Task: estimate the r2SCAN+rVV10 result for a gain peak (mostly the O-H stretch of weakly hydrogen-bonded OH bonded to Si) in the infrared difference spectrum (after less before, reacting groups only, field normal to the surface, 20 cm-1 line width) of the step O-Hf(OMe)3* + H2S → O-Hf(OMe)2(SH)* + MeOH (earlier: Hf(OMe)4 monomer binds at O-H and loses OMe as MeOH) on α-cristobalite SiO2(101) with 4.9 single silanols per nm² (1.6 nm² cell) (remark: such values missed their lab check in r2SCAN+rVV10; the product may have lower forms).
Answer: harmonic vibrational wavenumber ν̃ 3645 cm-1